Computed values

Calculations on a magnesium substitutional on hafnium (Mg_Hf) in ordered Hf₀.₅Zr₀.₅O₂ (space group Pc, No. 7) (total magnetic moment 1 μB for q = +1 and 0 μB for q = 0, metastable configuration at q = 0) with r2SCAN + one-dimensional multiphonon theory with HSE06 coupling (remark: the same atoms are lower as another defect; the host also self-traps holes; from an extrapolated curve; such values missed their lab check badly, and real capture can be far faster) yield a direct NMP hole capture cross section, 300 K, charge state 0 of 9.5e-18 cm².
With HISS + one-dimensional multiphonon theory with HSE06 coupling, we obtain for a fluorine substitutional on oxygen (F_O) in polar orthorhombic HfO₂ (space group Pca2₁, No. 29) (at the O site with 3 Hf neighbors (average distance 2.10 Å), spin moment 1 μB in the 0 charge state and 0 μB in the -1 charge state, with the 0 charge state in a metastable structure) (remark: one charge is never the lowest (negative U); near or past the s-wave limit, so it only shows fast capture; such values missed their lab check badly, and real capture can be far faster) a direct NMP electron capture cross section, 300 K, charge state 0 of 1.3e-14 cm².
Calculations on interstitial carbon (Cᵢ) in 4H-SiC (space group P6₃mc, No. 186) (net magnetization 1 μB (q = +1), 2 μB (q = 0)) with HSE06 + one-dimensional multiphonon theory (remark: the spin is unsure; from an extrapolated curve; other routes probably dominate; depends on where the coupling is taken; such values missed their lab check badly, and real capture can be far faster) yield a direct NMP hole capture cross section, 300 K, charge state 0 of 2.6e-20 cm², a direct NMP hole capture cross section, 150 K, charge state 0 of 2.3e-20 cm², a direct NMP hole capture cross section, 450 K, charge state 0 of 4.6e-20 cm², a hole trapping coefficient at 300 K via direct multiphonon emission, trap charge state 0 prior to capture of 2.4e-13 cm³/s and a thermal activation energy of σp near 300 K, hole capture by the defect in charge state 0 of 0.02 eV.
With HISS + one-dimensional multiphonon theory with HSE06 coupling, we obtain for Sc on Ga's site next to a vacancy of Ga in wurtzite GaN (space group P63mc) (net spin 1 μB at charge -2 and 0 μB at charge -3) (remark: from an extrapolated curve; other routes probably dominate; such values missed their lab check badly, and real capture can be far faster) a direct NMP hole capture cross section, 300 K, charge state -3 of 2e-23 cm².
Calculations on a nitrogen–silicon defect pair (N_Ge–Si_Ge) in Ge (net magnetization 1 μB (q = 0), 0 μB (q = -1)) with HSE06 + one-dimensional multiphonon theory (remark: the carrier changes its orbital on the way; from an extrapolated curve; such values missed their lab check badly, and real capture can be far faster) yield a direct NMP electron capture cross section, 300 K, charge state 0 of 1.4e-14 cm², a direct NMP electron capture cross section, 150 K, charge state 0 of 6e-15 cm², a direct NMP electron capture cross section, 450 K, charge state 0 of 1.7e-14 cm², a nonradiative electron capture coefficient at 300 K, direct multiphonon emission, for a center initially in charge state 0 of 3.5e-07 cm³/s and an activation energy of the electron capture cross-section near 300 K, charge state 0 of 0.02 eV.
Calculations on an aluminum monovacancy (V_Al) in AlN (net magnetization 2 μB (q = -1), 1 μB (q = -2)) with r2SCAN + one-dimensional multiphonon theory with HSE06 coupling (remark: from an extrapolated curve; other routes probably dominate; such values missed their lab check badly, and real capture can be far faster) yield a direct NMP hole capture cross section, 300 K, charge state -2 of 8.4e-21 cm².
Calculations on interstitial arsenic (Asᵢ) in Si (net magnetization 0 μB (q = +1), 1 μB (q = 0)) with r2SCAN + one-dimensional multiphonon theory with HSE06 coupling (remark: one vibration describes it poorly; such values missed their lab check badly, and real capture can be far faster) yield a direct NMP hole capture cross section, 300 K, charge state 0 of 2.7e-16 cm².
With r2SCAN + one-dimensional multiphonon theory with HSE06 coupling, we obtain for an oxygen substitutional on nitrogen (O_N) in beta-Si₃N₄ (space group P6₃/m, No. 176) (at the N site with 3 Si neighbors (average distance 1.74 Å), spin moment 1 μB in the -2 charge state and 0 μB in the -3 charge state, with the -3 charge state in a metastable structure) (remark: it has rearranged away from the named sites; one charge is never the lowest (negative U); the repulsion is overstated; such values missed their lab check badly, and real capture can be far faster) a direct NMP electron capture cross section, 300 K, charge state -2 of 4.3e-21 cm².
Calculations on a fluorine substitutional on oxygen (F_O) in α-quartz SiO₂ (total magnetic moment 1 μB for q = 0 and 0 μB for q = -1, metastable configuration at q = 0) with r2SCAN + one-dimensional multiphonon theory with HSE06 coupling (remark: one charge is never the lowest (negative U); it has rearranged away from the named sites; one vibration describes it poorly; other routes probably dominate; such values missed their lab check badly, and real capture can be far faster) yield a direct NMP hole capture cross section, 300 K, charge state -1 of 4.1e-16 cm².
Calculations on Mn on Zn's site in wurtzite ZnO (space group P63mc) (net spin 3 μB at charge +2 and 4 μB at charge +1) with HSE06 + one-dimensional multiphonon theory (remark: from an extrapolated curve; other routes probably dominate; such values missed their lab check badly, and real capture can be far faster) yield a direct NMP electron capture cross section, 300 K, charge state +2 of 3.2e-20 cm², a direct NMP electron capture cross section, 150 K, charge state +2 of 2.2e-20 cm², a direct NMP electron capture cross section, 450 K, charge state +2 of 6.3e-20 cm², a nonradiative electron capture coefficient at 300 K, direct multiphonon emission, for a center initially in charge state +2 of 7.5e-13 cm³/s and an activation energy of the electron capture cross-section near 300 K, charge state +2 of 0.04 eV.
With DD-r2SCAN + one-dimensional multiphonon theory with HSE06 coupling, we obtain for an oxygen monovacancy (V_O) in monoclinic Ga₂O₃ (at the O site with 3 Ga neighbors (average distance 1.91 Å), spin moment 1 μB in the +1 charge state and 0 μB in the 0 charge state, with the 0 charge state in a metastable structure) (remark: one charge is never the lowest (negative U); the host also self-traps holes; from an extrapolated curve; such values missed their lab check badly, and real capture can be far faster) a direct NMP hole capture cross section, 300 K, charge state 0 of 2.6e-24 cm².
With HISS + one-dimensional multiphonon theory with HSE06 coupling, we obtain for Ir on Ga's site in InGaZnO4 (space group P2/m) (with its cations ordered, net spin 0 μB at charge +2 and 1 μB at charge +1) (remark: such values missed their lab check badly, and real capture can be far faster) a direct NMP hole capture cross section, 300 K, charge state +1 of 5.6e-19 cm².